Calculated properties

Crystal & Symmetry & System & Method & Remark & Activation energy of diffusion with equilibrium vacancies, Ta-rich [eV] & Activation energy of diffusion with equilibrium vacancies, N-rich [eV] \\
\hline
trigonal ditantalum nitride & P$\bar{3}$1m & vacancy-mediated migration of Au, replacing tantalum, paired with a vacancy on the Ta sublattice, rich limits from elemental solids or vacancy formation energy falling to zero, secondary compounds ignored & r²SCAN & this method missed its lab check; diffusion in real samples may be far faster & 5.95 & 4.41 \\